Simulation summary

formula & symmetry & functional & remark & top zone-centre optical mode [cm^-1] \\
\hline
Ti4CdAlC2 & P-6m2 & DFT (PBEsol) & without LO-TO splitting & 662 \\
Th$_2$Al & I4/mcm & DFT (PBEsol) & without LO-TO splitting & 286 \\
LiAgTa$_2$Te$_6$ & C2/m & PET-OMAD-S (machine-learned potential) & without LO-TO splitting & 437 \\
Ru$_2$PtNi & Pmmm & optB88-vdW & without LO-TO splitting & 211 \\
AgFeAs & P4/nmm & MACE-MPA-0 (machine-learned potential) & without LO-TO splitting & 224 \\
Bi$_4$AsTe$_4$I & C2/m & SevenNet-0 (machine-learned potential) & without LO-TO splitting & 132 \\
Cd4HgTe5 & Imm2 & MACE-MPA-0+D3(BJ) (machine-learned potential) & without LO-TO splitting & 152 \\
Pt$_2$GeCO$_2$ & Pc & DFT (PBEsol) & without LO-TO splitting & 1121 \\
BiSbSeTe2 & R3m & DFT-LDA & without LO-TO splitting & 164 \\
TiMoN2 & P-6m2 & PET-MAD-S 1.6 (machine-learned potential) & without LO-TO splitting & 651 \\
Ga5P2As2Sb & R3m & DFT (PBE) & without LO-TO splitting & 342 \\
PtPdSi2 & Pmn21 & PET-OMAD-S (machine-learned potential) & without LO-TO splitting & 396 \\
Cs$_2$HF & R$\bar{3}$m & SevenNet-0+D3(BJ) (machine-learned potential) & without LO-TO splitting & 548 \\
ordered NiP$_{0.5}$As$_{0.5}$ & C2/m & PET-OMat-S (machine-learned potential) & without LO-TO splitting & 347 \\
Hf$_3$As$_2$S$_3$ & P$\bar{6}$2m & DFT (PBE) & without LO-TO splitting & 376 \\
GeSi$_3$C$_3$Sn & P3m1 & DFT (PBEsol) & without LO-TO splitting & 803 \\